Calculated properties

InScSe₂O₆F₂ in Pm, #6 by optB88-vdW => conduction-band effective mass 0.88 mₑ
hexagonal delafossite CuYO₂, (10-10) biaxial strain, ε = -0.8% by DFT-PBEsol => lowest ω_opt(Γ) (< 0 if imaginary) 29.96 1/cm, isotropic average of the lattice thermal conductivity tensor at 300 K 15.47 W/m·K, lattice thermal conductivity perpendicular to the c axis at 300 K 14.92 W/m·K, lattice thermal conductivity κL along c at 300 K 16.57 W/m·K, average κL at 300 K (isotopically pure) 15.68 W/m·K
GaTlCl₆ in R-3, #148 by TM => ΔHf -0.94 eV atom⁻¹
PtSnHf₂Se₈ in P2/m, #10, [100] axis strained uniaxially by -1.2% by r²SCAN+D3(BJ) => unit cell dimension a 6.388 Å, b-axis length 3.762 Å, length of lattice vector c 12.34 Å, ρ_calc 7.295 g/cc, avg. NN distance rNN 2.622 Å, shortest Se–neighbor distance in the first coordination shell 2.543 Å
GaCdZr₄ in I422, #97, [110] axis strained uniaxially by +1% by DFT-HSE06 (remark: without LO-TO splitting) => highest phonon wavenumber at q = 0 (without LO–TO splitting) 270 1/cm
rutile GeO₂ in P4₂/mnm, #136, +2% [001] uniaxial strain, lateral dimensions fixed by DFT-PBEsol => E(ε) − E(0) 5.875 meV per atom, longitudinal stress in uniaxial tension (+) or compression (−) 9.886 GPa
Ni2AuGa in P4/mmm by r²SCAN+rVV10 => DOS within ~0.2 eV of EF 0.466 states/eV per atom, mean magnitude of the group velocity on the Fermi surface 2.200 10⁵ m/s
Al₃In₃NP₅ in P3m1, #156, [1-100] axis strained uniaxially by +0.5% by DFT (LDA) => E(ε) − E(0) 0.133 meV per atom, longitudinal stress in uniaxial tension (+) or compression (−) 0.476 GPa
Au₂RuCo in I-4m2, #119 by DFT-HSE06 => bulk modulus B0 165 GPa
InTlK₂Br₄ in P2/m, #10 by mTASK (remark: doubtful) => reciprocal of the direction-averaged inverse hole effective mass 2.345 mₑ
CaSrNI in P-3m1, #164, (0001) biaxial strain, ε = -1% by mTASK => calculated min. direct gap 3.565 eV
AlIn₂Ir₃ in P4/mmm, #123, (001) biaxial strain, ε = +1.2% by PET-OMat-S (machine-learned potential) => volume per atom 16.2 Å^3/atom
Pd2CoAu in P4/mmm by DFT-r2SCAN => DOS within ~0.2 eV of EF 0.757 states/eV per atom, mean magnitude of the group velocity on the Fermi surface 4.400 10⁵ m/s, spin polarisation in the vicinity of the Fermi level -62.54 %, maximum local spin moment 2.214 μB
BeSiP₂ in I-42d, #122 by DFT (LDA) => volume per atom 16.1 Å^3/atom
Y2AgGe in Amm2 by MACE-MPA-0 (machine-learned potential) => lowest ω_opt(Γ) (< 0 if imaginary) 78.59 1/cm
Ta in Im-3m, #229, under +6.75% shear between [110] and [001] by DFT-r2SCAN => total EPC strength λ 1.219, electron mean free path at 300 K 2.880 nm [observed: unstrained Ta (Im-3m): electron–phonon coupling constant = 0.7 (tunnelling)]